| Crystal | Space group | Method | Heat of formation [eV atom⁻¹] | lab value |
|---|---|---|---|---|
| Zr2TiN4 | R-3m, #166 | r2SCAN+rVV10 | -1.62 | - |
| YP12I3 | P-1 | r2SCAN+rVV10 | -0.37 | - |
| BiAuO3 | Pnma, #62 | r2SCAN | -0.72 | - |
| Sr3Au2Te2 | R-3m, #166 | r2SCAN | -1.49 | - |
| Sr2GeS4 | P21/m, #11 | r2SCAN+rVV10 | -1.66 | - |
| NiCr2Se2S2 | C2/m, #12 | r2SCAN | -0.79 | - |
| yttrium trichloride | C2/m, #12 | r2SCAN+rVV10 | -2.68 | formation enthalpy = -232.7 kcal/mol, or -2.523 eV/atom (CrCl3 type, 298 K) |
| disilver telluride | P21/c, #14 | HSE06 | -0.15 | formation enthalpy = -36 kJ/mol (monoclinic, 298 K) |
| Li2CaC6P | R3m, #160 | r2SCAN+rVV10 | -0.34 | - |
| H5IO3 | Pc, #7 | r2SCAN+D4 | -0.86 | - |
| BeMo2O7 | C2, #5 | r2SCAN | -2.17 | - |
| TlBaBiCl6 | P3, #143 | r2SCAN+rVV10 | -1.84 | - |
| beryllium diboride | Cmcm, #63 | r2SCAN | -0.11 | BeB2 (phase not stated): formation enthalpy = -15.5 kcal/mol (298 K) |
| LiGaSiTe4 | I-4, #82 | r2SCAN+rVV10 | -0.40 | - |
| MgCdGeSe4 | Imma, #74 | r2SCAN | -0.64 | - |
| Ba3Ge4 | Immm, #71 | r2SCAN | -0.64 | - |
| Tc3Si2 | I4/mmm, #139 | r2SCAN | -0.43 | - |
| CsAu3 | P6/mmm, #191 | PBE | -0.25 | - |
| Sr3Hf3O6(BO3)2 | P-62m, #189 | r2SCAN | -3.39 | - |
| ordered CoSeI0.5Cl0.5 | Pmm2, #25 | r2SCAN+rVV10 | -0.41 | - |
| Tl3BS3 | P21/m, #11 | r2SCAN | -0.52 | - |
| NaHfSe2 | P-3m1, #164 | LDA | -1.29 | - |
| Zr5NiAl2 | I4/mcm, #140 | r2SCAN+rVV10 | -0.34 | - |
| Ca3PtAu4 | P-6, #174 | r2SCAN | -0.83 | - |
| Li2HgO2 | I4/mmm, #139 | r2SCAN+rVV10 | -1.49 | - |
| CeInNSe2 | P4/nmm, #129 | r2SCAN | -1.27 | - |
| CaAuSCl | Cmme, #67 | r2SCAN+rVV10 | -1.56 | - |
| Tl2SeBr4Cl2 | I4/mmm, #139 | r2SCAN+rVV10 | -0.66 | - |
| K2LaF5 | P4/mmm, #123 | r2SCAN+rVV10 | -3.67 | - |
| Al2BP2O8(PO4) | I-4, #82 | r2SCAN | -2.70 | - |
| Na2PtP | Cmcm | r2SCAN+rVV10 | -0.57 | - |
| magnesium diselenite | Pbcn, #60 | r2SCAN+rVV10 | -1.46 | - |